DFT results

## Mg2Co [P6222]
GGA-PBEsol results
enthalpy of formation: 0.07 eV per atom

## In2AlP2As [P3m1], on the lattice of In2GaP2As
r²SCAN results
calculated band-gap energy: 1.11 eV

## HAlO2, isolated sheet
GGA-PBEsol results
directionally averaged hole effective mass (harmonic mean): 0.750 m_e

## Li2CoGeO4 [P2/m], +1% uniaxial strain along [010]
GGA-PBE results
largest on-site spin moment: 2.545 Bohr magnetons
strain energy: 0.685 meV atom⁻¹
uniaxial stress (tension positive): 2.583 GPa

## Li4CTe6O [P-62m]
GGA-PBE results
V/N: 23.6 Å³/atom

## GaAl4P2Sb3 [R3m], -0.75% biaxial strain in the (10-10) plane
GGA-PBEsol results
unit-cell parameter c: 50.63 Å
mass density: 3.992 g/cm³
mean nearest-neighbour (NN) spacing: 2.487 Å
shortest P–neighbor distance in the first coordination shell: 2.364 Å
d_max from P to its first coordination shell: 2.490 Å
relative change in the (10-10) interplanar spacing: 0.521 %

## Ge3Si3N8 [Pm, No. 6], +1.5% [100] uniaxial strain, lateral dimensions fixed
GGA-PBEsol results
uniaxial stress (tension positive): 5.089 GPa

## PtNiGeSi [P4mm, No. 99]
GGA-PBEsol results
average DOS within approximately ±0.2 eV of the Fermi level: 0.284 states/eV per atom

## MnZn3SeTe3 [Amm2, No. 38]
DFT-LDA results
magnetic moment per atom: 0.62 μB/atom

## MgBr2 [R-3m], on the lattice of MgCl2
PBE+D3(BJ) results
calculated E_g (direct): 4.831 eV
measured: unstrained MgBr2 (P-3m1): band gap = 8.2 eV

## B1 silicon carbide
GFN1-xTB (tight binding) results
calculated E_g (direct): 6.025 eV
measured: SiC (cubic, F-43m): smallest direct gap = 6.0 eV (300 K)

## WO3 [Pm-3m]
rVV10 results
remark: without LO-TO splitting
ω_max(Γ): 562 cm^-1